{"formula": "monoclinic HfO2", "sg": "P21/c", "case": "Ba_Hf–v_O complex, charge +1, spin 1/2, on the O site with 3 Hf at a mean 2.08 Å, about C1 symmetry, nucleus: Ba with 8 O at 2.40 to 3.35 Å, part of the defect, 2.42 Å from the atom with the most spin", "xc": "hybrid DFT (HSE06)", "remark": "this charge is never the stable one; the isotropic part lacks core polarization", "principal ¹³⁷Ba hyperfine value (smallest in size) [MHz]": 64.3, "principal ¹³⁷Ba hyperfine value (middle in size) [MHz]": 65.3, "principal ¹³⁷Ba hyperfine value (largest in size) [MHz]": 190}